First-principles data

Task: estimate the r²SCAN result for CoCuCs₃O₄ [Immm].
Answer: largest local moment 2.89 μ_B, magnetization 0.00 T and energetic preference for ferromagnetism over the lowest-lying alternative ordering -33 meV per magnetic atom